First-principles data

Compound & Symmetry & Theory & Result \\
\hline
monoclinic USb2O6 & C2/m & r2SCAN+SOC & valence spin splitting 0.00 meV; valence spin splitting coefficient α 0.00 eV Å; conduction spin splitting 0.00 meV; conduction spin splitting coefficient α 0.00 eV Å \\
RbAg2TaCl8 & P-1 & r2SCAN+rVV10 & band centre from the valence band top (filled shells, Cl 3p) -3.25 eV \\
CsKSnF6 & P312 & DFT (r2SCAN) & electrons per atom (filled shells, Cs 5p) 6.0; band centre from the valence band top (filled shells, Cs 5p) -3.81 eV; electrons per atom (filled shells, K 3p) 6.0; band centre from the valence band top (filled shells, K 3p) -8.97 eV; electrons per atom (filled shells, Sn 5s) 0.5; band centre from the valence band top (filled shells, Sn 5s) -4.77 eV \\
triclinic C22H30CdCl2N10O6S2 & P-1 & r2SCAN+rVV10 & energy above hull 299 meV/atom; cohesive energy 4.51 eV/atom; density 1.74 g/cm³ \\
triclinic C9H6Br2Cl2N4O2 & P-1 & hybrid DFT (HSE06) & calculated least direct gap 1.80 eV; calculated band gap with spin-orbit coupling 1.67 eV \\
cubic Y4Rh7Sn6 & Im-3m & DFT (r2SCAN) & permittivity at 633 nm (ε1) -1.3; permittivity at 633 nm (ε2) 26 \\
triclinic IrS2 & P-1 & r2SCAN+rVV10 & electrons per atom (filled shells, Ir 5d) 7.4; band centre from the Fermi level (filled shells, Ir 5d) -3.91 eV; electrons per atom (filled shells, S 3p) 4.3; band centre from the Fermi level (filled shells, S 3p) -4.33 eV \\
Y4ZnN3 & P63/mmc & DFT (r2SCAN) & interband ε2 (3 eV) 6.4; interband ε2 (5 eV) 4.4 \\
monoclinic USn4Se7 & Cm & r2SCAN+rVV10 & site moments (U) 1.84 μB \\
orthorhombic TbFeC2 & Amm2 & DFT (r2SCAN) & elastic constant (C11) 222 GPa; elastic constant (C12) 54.1 GPa; elastic constant (C13) 80.8 GPa; elastic constant (C22) 387 GPa; elastic constant (C23) 133 GPa; elastic constant (C33) 310 GPa \\
monoclinic PdInTiTe3 & P2_1/m & r2SCAN+rVV10 & colour CIELAB (L*) 75; colour CIELAB (a*) -2; colour CIELAB (b*) 2; colour CIELAB (C*) 3 \\
monoclinic NaLiTlF5 & C2/c & hybrid DFT (HSE06) & calculated band gap 5.15 eV \\
tetragonal Ba3Ta4MoO15 & P4/mbm & r2SCAN+U & electrons per atom (filled shells, Ba 5p) 5.9; band centre from the Fermi level (filled shells, Ba 5p) -12.85 eV; electrons per atom (filled shells, Ta 5d) 2.3; band centre from the Fermi level (filled shells, Ta 5d) -5.97 eV; electrons per atom (filled shells, Mo 4d) 3.7; band centre from the Fermi level (filled shells, Mo 4d) -4.45 eV \\
triclinic C11H10O4 & P-1 & r2SCAN+rVV10 shifted to the HSE06 gap & onset of direct absorption at 1 per μm 3.66 eV; calculated onset above band gap 0.07 eV; onset of direct absorption at 10 per μm 3.66 eV; direct absorption at 589 nm 0.00 per μm; efficiency of an ideal solar cell 0.5 μm thick by direct absorption 0.6 % \\
tetragonal ScHfNb & P4/nmm & DFT (r2SCAN) & elastic constant (C11) 168 GPa; elastic constant (C12) 47.4 GPa; elastic constant (C13) 71.2 GPa; elastic constant (C33) 113 GPa; elastic constant (C44) 42.2 GPa; elastic constant (C66) 44.5 GPa \\
triclinic C16H16N4O4 & P-1 & r2SCAN+rVV10 & elastic constant (C24) 4.6 GPa; elastic constant (C25) 16.6 GPa; elastic constant (C26) 23.7 GPa; elastic constant (C34) -3.7 GPa; elastic constant (C35) 17.1 GPa; elastic constant (C36) 17.5 GPa \\